First-principles data

Calculations on the reaction Ir(CH2CHCHCH2)(Cp)* → Ir(CH2CHCHCH2)* + (Cp)* on Ir(111) precovered with 7.4 O per nm² (1.61 nm² cell) with harmonic transition-state theory on rev-vdW-DF2 (remark: this method missed its lab check on clean surfaces' barriers; DFT didn't follow the whole path; may be too fast, as any rise to the separated fragments isn't counted) yield a base-10 logarithm of the forward reaction rate constant in s⁻¹ at 200 °C of 0.1, a base-10 logarithm of the forward reaction rate constant in s⁻¹ at 300 °C of 2.5 and a base-10 logarithm of the forward reaction rate constant in s⁻¹ at 400 °C of 4.2.
With ωB97X-D3(BJ), we obtain for the exchange reaction W(CH₃)₆(g) + Zn(C₂H₅)₂(g) → W(C₂H₅)(CH₃)₅(g) + Zn(C₂H₅)(CH₃)(g) an entropy of the singlet transition state for step 1 of 2 relative to the separated reactants at 298 K and 1 bar of -215.8 J/(mol K) and a ΔZPVE (TS minus isolated reactants, singlet PES, step 1 of 2) of 8.6 kJ/mol.
Calculations on a tantalum-on-zirconium substitution (Ta_Zr) in zirconium carbide (ZrC) in Fm3̄m (rich limits set by the pure elements or spontaneous vacancies, ignoring other compounds) with RPBE on r²SCAN geometries (remark: not checked against measurements) yield a solution energy of Ta under Zr-rich conditions, relative to bulk Ta of -0.80 eV and a solution energy of Ta under C-rich conditions, relative to bulk Ta of -1.67 eV.
With r²SCAN ΔSCF on r²SCAN+rVV10 geometries, we obtain for a C atom (bonded to O, and to Si of the surface) of intact adsorbed CO on adsorbate-free (100) surface of Si₀.₅Ge₀.₅ with p(2×2)-ordered tilted dimers (coverage 0.82 per nm²) (remark: not checked against measurements; one random arrangement of the alloy) an initial-state component of the C 1s binding energy shift with respect to C bound to O in gaseous CO of 1.48 eV.
Calculations on Mg on Ti's site in anatase TiO2 in I41/amd (net spin 1 μB at charge -1 and 0 μB at charge -2) with HISS + one-dimensional multiphonon theory with HSE06 coupling (remark: one charge is never the lowest (negative U); the carrier changes its orbital on the way; other routes probably dominate; such values missed their lab check badly, and real capture can be far faster) yield a direct nonradiative multiphonon electron capture cross section at T = 300 K, initial charge state -1 of 2.4e-21 cm².
With DD-r²SCAN, we obtain for interstitial hydrogen (Hᵢ) in α-CaF₂ (net spin 1 μB at charge 0 and 0 μB at charge -1) (remark: one charge is never the lowest (negative U)) a (−/0) level relative to the valence band maximum of 8.08 eV and a (−/0) level's depth below the conduction band minimum of 4.68 eV.
With rev-vdW-DF2, we obtain for the dissociation of adsorbed PFO into adsorbed PO and F on Pt(111) (remark: not checked against measurements) a reaction energy for separately adsorbed reactants and products of 0.84 eV.
Calculations on a molybdenum-on-aluminum substitution (Mo_Al) in 2H-AlN (net spin 4 μB at charge -1 and 5 μB at charge -2) with DFT-r2SCAN (remark: such energies were too low in their lab check) yield a vertical photoionisation energy for electron release from charge state -2 of 1.34 eV and a vertical PL energy, valence band hole captured by the defect at q = -2 of 3.56 eV.
With DFT-r2SCAN, we obtain for a Zn atom (bonded to 4 O; 3.99 Å from the defect) at an O vacancy with one H 2.6 Å away (charge -1; as H on metal; the missing O was bonded to 2 In and 1 Zn; the metals nearest to the vacant site are Zn at 1.7 Å, In at 1.7 Å, In at 1.9 Å, In at 3.2 Å and Zn at 3.7 Å) in a-InZnO (In:Zn = 1:2) (remark: not checked against measurements; a learned potential made the glass; metals trap two of the electrons, and in HSE06 such forms are almost never as stable as charge +1; without the cell's charged background, about 0.2 eV higher per unit of positive charge; with the core hole its sign may differ) a ΔEB(Zn 1s, initial state) with respect to the pristine-film Zn average of 0.10 eV and an initial-state Zn 1s core-level shift (CLS) from the same atom's binding energy in the pristine structure of 0.01 eV.
Calculations on the reaction Rh(Cp)* → Rh(cyclo[CCHCHCHCH])* + H* on Rh(100) with harmonic transition-state theory on r²SCAN+rVV10//rev-vdW-DF2 (remark: the same calculation in rev-vdW-DF2 missed its lab check on barriers) yield a base-10 logarithm of the forward reaction rate constant in s⁻¹ at 200 °C of 6.9, a base-10 logarithm of the forward reaction rate constant in s⁻¹ at 300 °C of 7.9 and a base-10 logarithm of the forward reaction rate constant in s⁻¹ at 400 °C of 8.5.
With ωB97X-D3(BJ), we obtain for the transition state of the gas-phase oxidative addition Rh(MeCp) + PH3 → RhH(MeCp)(PH2) (triplet path, step 2 of 2) a d(P–H) for the bond broken by the reaction of 2.00 Å, a Mayer bond order for the phosphorus–hydrogen bond that undergoes cleavage in the reaction of 0.31, a d(Rh–P) for the bond formed by the reaction of 2.21 Å, a Mayer bond order (MBO) of the Rh–P bond created during the reaction of 0.99, a d(Rh–H) for the bond formed by the reaction of 1.59 Å and a Mayer bond order (MBO) of the Rh–H bond created during the reaction of 0.65.
With r²SCAN+rVV10, we obtain for pyridine adsorbed on bare α-Al2O3(1-102) (coverage 0.82 per nm², intact) a surface distortion energy of 0.29 eV, a deformation energy of the adsorbate of 0.03 eV, an interaction energy between the distorted adsorbate and distorted surface of -2.13 eV and an Ec^nl contribution to E_ads of -0.35 eV.
With PBEsol on HSE06 geometries, we obtain for Ir on Ti's site in tetragonal SrTiO3 in I4/mcm (charge +1, spin 1, about C1 symmetry, nucleus: Sr with 12 O at 2.64 to 2.87 Å, 3.4 Å from the atom with the most spin) (remark: some of the distortion may be the host's own) an atomic spin population (Voronoi partitioning) of 0.004 electrons.
With r²SCAN ΔSCF on r²SCAN+rVV10 geometries, we obtain for a C atom (in C2H5O; bonded to 3 H and C) of reacted Si(OEt)4 (split into C6H15FO3Si (with F from the slab, with no bond to the surface) and C2H5O (on Si)) on F-terminated Si(100)-(2×1) (one F per dimer atom) (coverage 0.85 per nm²) (remark: not checked against measurements; other products may be lower) a C 1s chemical shift with respect to C bonded to 3 H and C in tetraethoxysilane vapor of -0.35 eV, an initial-state part of the C 1s shift (relative to C bonded to 3 H and C in gaseous Si(OEt)4) of 1.03 eV and a final-state (screening) part of the C 1s shift (relative to C bonded to 3 H and C in gaseous Si(OEt)4) of -1.38 eV.
Calculations on a surface O atom (bonded to 3 Hf, and to Hf of the adsorbate; 1.2 Å below the adsorbate-free surface's top heavy atom) beside intact adsorbed HfCl4 on hydroxyl-terminated monoclinic HfO₂ (1̄11) (terminal OH: 2.3 nm⁻², bridging OH: 2.3 nm⁻², H₂O: 2.3 nm⁻²) (coverage 0.76 per nm²) with r²SCAN ΔSCF on r²SCAN+rVV10 geometries (remark: its lab check passed, but had no case like this; a bond of the surface opens) yield an O 1s binding energy (referenced to the vacuum level of the adsorbate-free surface, calibrated to one measured line) of 535.32 eV, a ΔEB(O 1s) relative to the substrate line of 0.58 eV, an initial-state term of ΔEB(O 1s) relative to the substrate line of 0.64 eV and an O 1s XPS shift due to final-state effects, measured from the substrate's own peak of -0.06 eV.
Calculations on TiCl₄ on CH₃-covered C54 TiSi₂(111) (Si-terminated, initially 8.8 CH₃/nm²) (1.36 nm² cell) with optB88-vdW//rev-vdW-DF2 (remark: the same calculation in rev-vdW-DF2 missed its lab check on clean surfaces; the surface itself rearranges; an adsorbed state may be short-lived; may include a further rebuilding of the surface; it binds differently on the clean surface) yield a change in adsorbate binding energy from the clean surface (positive = weakened, negative = strengthened) of 0.11 eV.
With rev-vdW-DF2, we obtain for the band of the O-H stretch of weakly hydrogen-bonded OH bonded to Si (the highest in wavenumber of 3 such; 2 modes per cell) at the reacting site after the step Hf-O-H* + ZrCl4 → Hf-O-ZrCl3* + HCl (earlier: HfCl4 binds at O-H and loses Cl as HCl, then H2O replaces the grafted group's Cl with OH, releasing HCl (three times)) on α-cristobalite SiO2(101) with 4.9 single silanols per nm² (1.6 nm² cell) (remark: the product may have lower forms) a mean bond distance of the stretching bonds of 0.977 Å.
With HSE06 on r²SCAN geometries, we obtain for the 12 Zn atoms in amorphous oxide with a metal composition of In:Ga:Zn = 2:3:1 (defect-free, quenched sample 7) (remark: such values missed their lab check; a learned potential made the glass) an all-site mean magnitude of C_Q (eQV_zz/h) for ⁶⁷Zn of 19.7 MHz, a mean abs(C_Q) of ⁶⁷Zn (7 sites, Zn–O CN = 4) of 18.6 MHz and a mean abs(C_Q) of ⁶⁷Zn (5 sites, Zn–O CN = 5) of 21.3 MHz.
With harmonic transition-state theory on rev-vdW-DF2, we obtain for the Hf(HI)NI₃* fragmentation step giving HfNI₃* + HI* on a HfN(100) slab with an Hf/N mixed termination (remark: this method missed its lab check on barriers; freeing the products takes more than this barrier; only an estimate, as no saddle converged; a reactant or product has no intact minimum) a base-10 logarithm of the forward reaction rate constant in s⁻¹ at 200 °C of 9.7, a base-10 logarithm of the forward reaction rate constant in s⁻¹ at 300 °C of 10.2 and a base-10 logarithm of the forward reaction rate constant in s⁻¹ at 400 °C of 10.5.
With PBEsol with a finer k-mesh on r²SCAN+rVV10 geometries, we obtain for a shorted capacitor of wurtzite Al0.67Sc0.33N (0001) between Mo(110) electrodes (8 cation planes thick, ordered alloy with zigzag chains of the rarer cation, bcc Mo strained to fit the film, single domain, with Y in place of all the outermost cations at its top interface, at the bottom electrode) (remark: the same calculation in r2SCAN+rVV10 missed its lab check; an interface reacted; carriers spilled into the film in r2SCAN+rVV10, so barriers and fields reflect a pinned band edge, not the interface; includes any change in the interface's bonding) a ferroelectric modulation of the electron barrier height (polarisation away from minus towards the electrode) of -0.51 eV.
With PBEsol on HSE06 geometries, we obtain for a lithium–nitrogen defect pair (Li_Mg–N_O) in rocksalt MgO (charge +1, spin 1/2, about C1 symmetry, nucleus: O with 5 Mg at 2.02 to 2.07 Å and 1 Li at 2.22 Å, 2.74 Å from the atom with the most spin) (remark: this charge is never the stable one) an isotropic ¹⁷O HFCC of -1.63 MHz, an electron–nuclear dipolar coupling constant T for ¹⁷O (A∥ = A_iso + 2T) of -4.55 MHz, an oxygen-17 quadrupole coupling constant (QCC) of 1.03 MHz and an atomic spin population (Voronoi partitioning) of 0.027 electrons.
Calculations on a boron–boron defect pair (B_N–B_N) in h-BN in P6₃/mmc (at the measured lattice, charge -1, spin 1/2, about Cs symmetry, nucleus: B with 3 N at 1.45 to 1.47 Å, 3.1 Å from the atom with the most spin, mean of 2 alike) with DFT-HSE06 (remark: in a test radical the isotropic part was over 25% off the all-electron value) yield an isotropic ¹¹B hyperfine coupling constant of 0.63 MHz and an A_dip(¹¹B) (A∥ = A_iso + 2A_dip) of 0.83 MHz.
With binary-encounter-Bethe (BEB) theory on G0W0 levels//ωB97X-D3(BJ), we obtain for gaseous HfCp (name: (cyclopentadienyl)hafnium) (remark: not checked against measurements) a Maxwell-averaged electron ionisation rate coefficient ⟨σv⟩ at Te = 2 eV of 3.9e-15 m³/s, a Maxwell-averaged electron ionisation rate coefficient ⟨σv⟩ at Te = 3 eV of 1.6e-14 m³/s, a Maxwell-averaged electron ionisation rate coefficient ⟨σv⟩ at Te = 5 eV of 5.6e-14 m³/s and a Maxwell-averaged electron ionisation rate coefficient ⟨σv⟩ at Te = 10 eV of 1.9e-13 m³/s.
With LAK on r²SCAN geometries, we obtain for an O atom (bonded to 3 In and 1 Zn; 3.46 Å from the defect) at interstitial H (charge -1; as a hydroxyl; nearest metals Zn at 2.5 Å, Zn at 2.6 Å, In at 2.8 Å, Ga at 3.0 Å and In at 3.2 Å) in amorphous oxide with a metal composition of In:Ga:Zn = 2:1:3 (remark: such values missed their lab check; a learned potential made the glass; it may ionize in a larger cell; metals trap two of the electrons, and in HSE06 such forms are almost never as stable as charge +1; includes a lasting rearrangement of the glass) an oxygen-17 quadrupolar coupling C_Q of 2.18 MHz.
Calculations on solute Ga atoms in nickel silicide (NiSi₂) in Fm3̄m (rich limits set by the pure elements or spontaneous vacancies, ignoring other compounds) with DFT-r2SCAN (remark: this method missed its lab check; this route is in doubt) yield a Q (V_Si mechanism, equilibrium, Ni-rich, from the most stable site) of 1.44 eV and an equilibrium activation energy for diffusion by the Si vacancy mechanism, relative to its most stable site (Si-rich limit) of 1.61 eV.
With DFT-r2SCAN, we obtain for N substituting for O, with F added, near the a-Al₂O₃/a-InGaZnO₄ interface (2.5 Å into the amorphous InGaZnO4 from interface 1) (remark: one site in one model; the glass itself may hold the carrier; includes a wider rearrangement of the stack; an unsure charge correction; the same calculation in HSE06 missed its lab check) a (+4/-2) charge transition level above the VBM of amorphous InGaZnO₄ of 1.18 eV.
Calculations on a gold-on-silicon substitution (Au_Si) in 4H-SiC (4H polytype, charge 0, spin 3/2, on the hexagonal site of Si, about C3v symmetry) with DFT-HSE06 yield a total net spin on gold atoms of 0.61 electrons, a total net spin on carbon atoms of 2.13 electrons and a total net spin on silicon atoms of 0.25 electrons.
With r²SCAN ΔSCF on r²SCAN+rVV10 geometries, we obtain for a surface N atom (bonded to 2 Si, and to Si of the adsorbate; 0.2 Å below the adsorbate-free surface's top heavy atom) beside intact adsorbed Si(OEt)4 on pristine (0001) facet of β-phase Si₃N₄ (coverage 0.67 per nm²) (remark: its lab check passed, but had no case like this; the surface is metastable, as it has a lower form; partly dissociated, with a bond stretched by over 18%) a N 1s binding energy (referenced to the vacuum level of the adsorbate-free surface, calibrated to one measured line) of 403.19 eV, a ΔEB(N 1s) relative to the substrate line of 0.55 eV, an initial-state term of ΔEB(N 1s) relative to the substrate line of 0.39 eV and a N 1s XPS shift due to final-state effects, measured from the substrate's own peak of 0.16 eV.
With HSE06 (relaxed in HSE06), we obtain for an H-occupied O vacancy in amorphous Sn-Zn oxide with Sn:Zn = 2:1 (Fermi level at the conduction band minimum, against ½O2 and ½H2) (remark: a learned potential made the glass; not checked against measurements; some of its traps are shallow in r2SCAN, and may ionise in a larger cell; at some sites another trap is over 1 eV lower) a root-mean-square deviation of the formation energy from its site average, charge -1 of 0.74 eV.
Calculations on an O atom (bonded to 2 In and 1 Ga; 3.35 Å from the defect) at an O vacancy with one H 2.6 Å away (charge -1; as H on metal; the missing O was bonded to 3 In and 1 Ga; the metals nearest to the vacant site are In at 1.7 Å, Ga at 2.2 Å, In at 2.2 Å, Ga at 2.5 Å and Ga at 3.5 Å) in amorphous In-Ga oxide (In:Ga = 2:1) with DFT-r2SCAN (remark: such values missed their lab check; a learned potential made the glass; metals trap two of the electrons, and in HSE06 such forms are almost never as stable as charge +1) yield an oxygen-17 quadrupolar coupling C_Q of 4.61 MHz and a quadrupolar asymmetry of 0.29.
With DFT-r2SCAN, we obtain for the Co_Cu-H_i pair in Cu in Fm3̄m (108-site supercell, 3.15 Å apart, sharing 3 host neighbours, H beside 6 Cu) (remark: not checked against measurements; a lower filling of the d orbitals may be missing) an E_bind (> 0 attractive, < 0 repulsive) of -0.023 eV.
Calculations on the reaction Si3H8* → SiH3SiH2* + SiH3* on Si-terminated PtSi(011) (axes b < a < c) precovered with 4.4 PF3 per nm² (1.58 nm² cell) with optB88-vdW//rev-vdW-DF2 (remark: the same calculation in rev-vdW-DF2 missed its lab check on clean surfaces' barriers; the layer has a lower arrangement that the search missed; the layer rearranges into a lower form than its reference; the search may have missed a lower arrangement of the layer; only an estimate, as no saddle converged) yield a transition-state energy relative to the gas-phase reactant of -0.78 eV and a TS energy shift, covered minus clean surface, gas-referenced of -0.87 eV.